First-principles data

Q: What does r2SCAN give for LuScCu<sub>2</sub>O<sub>2</sub>Se<sub>2</sub> in P4mm (under uniaxial strain of -4.5% in the [110] direction)?
A: The average electron effective mass is 1.06 m_0.

Q: What does mBJ give for Mg<sub>4</sub>SSe<sub>2</sub>Te in Aem2?
A: The average electron effective mass is 0.31 m_0.

Q: What does HSE06+D3 give for C<sub>16</sub>H<sub>8</sub>N<sub>2</sub> in P-1 (pressure: 1 GPa)?
A: The average electron effective mass is 1.87 m_0.

Task: estimate the r2SCAN result for a 2D slab of Hf3TeSeS4 (remark: doubtful).
Answer: average electron effective mass 0.43 m_0

Q: What does SCC-DFTB+LJ (tight binding) give for n-butane (C<sub>4</sub>H<sub>10</sub>) (pressure: 4 GPa) (remark: doubtful)?
A: The average electron effective mass is 0.97 m_0.

Q: What does N12 give for BaP<sub>2</sub>O<sub>6</sub> in C2/c?
A: The average electron effective mass is 0.59 m_0.

Task: estimate the mBEEF result for IrAlF<sub>6</sub> in R-3.
Answer: average electron effective mass 3.08 m_0

Task: estimate the HSE06 result for KBa<sub>2</sub>BiO<sub>5</sub> in Immm.
Answer: average electron effective mass 0.67 m_0

Q: What does PBEsol give for Ba<sub>3</sub>Ti<sub>2</sub>O<sub>3</sub>S<sub>4</sub> in P6<sub>3</sub>?
A: The average electron effective mass is 1.64 m_0.

Task: estimate the r2SCAN+D4 result for C<sub>18</sub>H<sub>10</sub>Cl<sub>2</sub>O<sub>2</sub>Te<sub>2</sub> in P2<sub>1</sub>/c.
Answer: average electron effective mass 2.60 m_0

Q: What does r2SCAN give for Y<sub>2</sub>ScInN<sub>4</sub> in Pmmm (same cell size and shape as Y<sub>2</sub>ScGaN<sub>4</sub>)?
A: The average electron effective mass is 0.28 m_0.

Task: estimate the LAK result for C<sub>5</sub>H<sub>13</sub>Cl<sub>3</sub>N<sub>2</sub>Mg in P2<sub>1</sub>.
Answer: average electron effective mass 1.11 m_0